Within r2SCAN, BiPt2Pd8 [C2/m, No. 12] is found to have a G of 39.7 GPa, a Young's modulus E of 111 GPa, a Poisson's ratio (μ) of 0.40, a mass density of 13.9 g cm⁻³, a bulk modulus −V(∂P/∂V) of 182 GPa and a universal elastic anisotropy index of 2.3.
Within r2SCAN, Cr2MgSrO8 [P-3m1, No. 164] is found to have a G of 26.4 GPa, a Young's modulus E of 70.2 GPa, a Poisson's ratio (μ) of 0.33, a mass density of 3.28 g cm⁻³, a bulk modulus −V(∂P/∂V) of 68.0 GPa and a universal elastic anisotropy index of 1.4.
Within r2SCAN, GaMn8Nb3 [P3m1, No. 156] is found to have a G of 81.4 GPa, a Young's modulus E of 187 GPa, a Poisson's ratio (μ) of 0.15, a mass density of 7.62 g cm⁻³, a bulk modulus −V(∂P/∂V) of 87.4 GPa and a universal elastic anisotropy index of 0.11.
ZrLa2CaO6 [R-3, No. 148] was studied in r2SCAN, where its G equals 57.4 GPa, its Young's modulus E equals 145 GPa, its Poisson's ratio (μ) equals 0.27, its mass density equals 5.64 g cm⁻³, its bulk modulus −V(∂P/∂V) equals 98.8 GPa and its universal elastic anisotropy index equals 0.58.